r2SCAN gives interstitial zinc in α-quartz silicon dioxide [P3_221, no. 154] (in the lowest form on its migration path) (remark: not checked against measurements) a minimum principal component of the elastic dipole tensor, charge state +2, Fermi level at the valence band maximum (positive for expansion) of -0.7 eV, an intermediate principal value of the force dipole tensor (elastic dipole, positive for dilation of the crystal) in the +2 charge state, E_F at the valence band top of 0.3 eV and a most positive principal value of the elastic dipole tensor for charge state +2, Fermi level pinned at the VBM (positive for an expansive defect) of 3.3 eV. r2SCAN + T-matrix and Boltzmann transport gives barium replacing magnesium in MgO (magnesia) (neutral) (remark: this method missed its lab check) a lattice heat conductivity for 1 × 10¹⁷ defects per cubic centimetre at 300 K of 53.7 W/m-K, a lattice component of the thermal conductivity at 300 K with 1 × 10¹⁸ defects per cm³ of 53.2 W/m-K, a phononic thermal conductivity at 300 K with 1 × 10¹⁹ defects per cubic centimetre of 49.4 W/m-K, a lattice thermal conductivity at 300 K for a defect concentration of 1 × 10²⁰ cm⁻³ of 33.9 W/m-K and a 300 K lattice thermal conductivity at a defect density of 1E21 cm-3 of 12.8 W/m-K. transition-state theory on r2SCAN+rVV10 gives the reaction SiH3Cl(g) → SiH3* + Cl* (dissociative adsorption) at two bonded surface atoms (bare Si and bare Si) on otherwise H-covered Si(110) (1.25 nm² cell) (remark: this method missed its lab check on barriers) a lg(k/s⁻¹), adsorbed state → TS, at 800 °C of 11.2 and a lg(k/s⁻¹), adsorbed state → TS, at 1000 °C of 11.3. r2SCAN+rVV10//rev-vdW-DF2 gives the reaction SiI* → I* + Si* on Si-terminated CoSi2(111) (remark: not checked against measurements) a reaction energy with each species adsorbed separately of -0.01 eV. r2SCAN+rVV10 gives a C atom (bonded to 3 H and C) of gaseous ethyldimethylamine (NEtMe2) (isolated molecule) a bond distance R(C–H) of 1.09 Å and an internuclear distance of the carbon-carbon bond of 1.52 Å. scalar-relativistic r2SCAN predicts that the isolated neutral Ar–Cd diatomic system (lowest electronic state found, the interaction energy over the bare nuclei's repulsion) (remark: not checked against measurements) has an interatomic screening function at 1.3 Å separation of 0.00439, an interatomic screening function at 1.4 Å separation of 0.00327, an interatomic screening function at 1.5 Å separation of 0.00244, an interatomic screening function at 1.6 Å separation of 0.00182, an interatomic screening function at 1.8 Å separation of 0.00103 and an interatomic screening function at 2 Å separation of 0.000591. RPBE on rescaled r2SCAN geometries gives a free-standing wire, 0.49 nm across and running along [110], of cubic RuAl (ruthenium aluminide) [Pm-3m, no. 221] (6 atoms per repeat, as Al3Ru3) (remark: partly reconstructed from the ideal cut; functionals differ widely on its moments; its moments gain little, and may vanish with more k-points; another spin state competes) an electronic density of states at the Fermi energy, N(E_F) of 1.11 states/(eV atom). r2SCAN+rVV10 gives the reaction BCl2* → BCl* + Cl* (decomposition of an adsorbed fragment; the group's Cl moves to a surface Si atom that is two bonds from its site, and its B atom bonds to a surface Ge atom that is two bonds from its site) at the two atoms of one dimer (Si-BCl2 and Si-Cl) on otherwise clean Si0.5Ge0.5(001)-2×1, strained to the lattice of Si (−2.0%) (2.36 nm² cell) (remark: a state with two lone dangling bonds may have a lower, spin-polarized form; one random arrangement of the alloy) a ZPE contribution to the reaction energy ΔE of -0.01 eV. rev-vdW-DF2 predicts that AlCl-precovered Rh(111) (9.9 AlCl per nm²) with adsorbed N(CH3)3 (1.01 nm² cell) has an adsorbate net charge from Bader charge analysis of 0.02 e, a ΔΦ_ads of -0.24 eV and a highest unscaled harmonic adsorbate frequency ω_max of 3012 1/cm. r2SCAN predicts that an In atom (bonded to 5 O; to 4 O without the defect; 3.86 Å from the defect) at interstitial H (charge -1; as H on metal; nearest metals In at 1.8 Å, In at 2.3 Å, Zn at 2.4 Å, Zn at 3.0 Å and Zn at 3.1 Å) in In-Ga-Zn oxide (amorphous, 2:1:1 metal atomic ratio) (remark: such values missed their lab check, which had only other elements; a learned potential made the glass; usually not the lowest form at this charge) has a nuclear quadrupole interaction constant C_Q(¹¹⁵In) of 242 MHz and an asymmetry η_Q of the quadrupole coupling tensor of 0.58. r2SCAN ΔSCF on r2SCAN+rVV10 geometries gives a surface O atom (bonded to 4 Zn; 2.6 Å below the surface's top heavy atom; one of 8 alike) of hydroxylated wurtzite ZnO(10-10), with 3.0 terminal OH, 3.0 bridging OH and 3.0 H2O per nm² an O 1s ionization potential (IP, relative to vacuum, aligned to one experimental line) of 534.95 eV, an O 1s chemical shift referenced to the substrate's own O 1s line of -0.01 eV, an O 1s core-level shift excluding final-state screening, relative to the same line of the substrate of -0.16 eV and a final-state contribution to the O 1s core-level shift relative to the substrate peak of 0.15 eV. B2GP-PLYP-D3(BJ)//ωB97X-D3(BJ) predicts that the gas-phase dissociative ionization e⁻ + SiH2(vinyl) → SiH(vinyl)⁺ + H + 2 e⁻ (remark: not checked against measurements) has an E_th (thermochemical, 0 K) of 10.89 eV. HSE06 gives a single H atom trapped in an O vacancy in low-density amorphous InGaZnO4 (5.24 g cm⁻³) (mean over sites) (remark: a learned potential made the glass; not checked against measurements) an energy change per H on filling the vacancy from H2 gas (negative if energy is released), charge state 0 when empty and +1 when filled, E_F = E_C of -0.16 eV and an energy change per H on filling the vacancy from H2 gas (negative if energy is released), charge state +2 when empty and +1 when filled, E_F = E_C of -0.72 eV. ωB97M-V//ωB97X-D3(BJ) gives H atom loss from gaseous GaH2(PH3) to form GaH(PH3) (remark: not checked against measurements) a BDE at 0 K of 1.83 eV. LDA on r2SCAN+rVV10 geometries gives a freestanding (001)-oriented monoclinic HfO2 (P21/c) thin film with a thickness of 6 cation layers (with 2 × (O replaced by NH) on each face per 26 Å² cell) (remark: not checked against measurements) a surface energy (mean of both faces, relative to the crystal and free NH3 and H2O at 0 K) of 3.06 J/m^2, a total energy referenced to the monoclinic (P21/c) bulk crystal and isolated NH3 and H2O at T = 0 K of 838.8 meV per cation and a reaction energy relative to the bare film per O replaced by NH, with NH3 consumed and H2O released (negative if favorable) of 0.881 eV. r2SCAN gives tetragonal BaTiO3 (BTO) [P4mm, no. 99] (tetragonal perovskite structure, in shear on (010) along [001], other stresses relaxed) (remark: in r2SCAN the structure is unstable, or nearly so, even before it's strained) a strain along the plane normal under 1.4% shear of 2.2 %, a strain along the plane normal under 1.92% shear of 2.3 %, a strain along the plane normal under 2.4% shear of 2.4 %, a strain along the plane normal under 3.5% shear of 2.6 %, a strain along the plane normal under 7% shear of 4.0 % and a strain along the plane normal under 10.5% shear of 6.5 %.